DFT results

Compound	Symmetry	Functional	Result
La4MgIn3	I4/mmm	DFT-r2SCAN	mean Bader basin volume (La) 27.6 Å³; mean Bader basin volume (Mg) 25.2 Å³; mean Bader basin volume (In) 37.9 Å³
tetragonal CaLaIr4Si4 (calcium lanthanum iridium silicide)	P4/mmm	DFT-r2SCAN	mean Bader basin volume (Ca) 12.5 Å³; mean Bader basin volume (La) 19.8 Å³; mean Bader basin volume (Ir) 22.1 Å³; mean Bader basin volume (Si) 12.8 Å³
cubic intermetallic Ca5Pd6Sn6	Im-3m	DFT-r2SCAN	mean Bader basin volume (Ca) 14.5 Å³; mean Bader basin volume (Pd) 23.4 Å³; mean Bader basin volume (Sn) 29.4 Å³
Gd6TcO12	R-3	DFT-r2SCAN	mean Bader basin volume (Gd) 14.6 Å³; mean Bader basin volume (Tc) 9.3 Å³; mean Bader basin volume (O) 14.1 Å³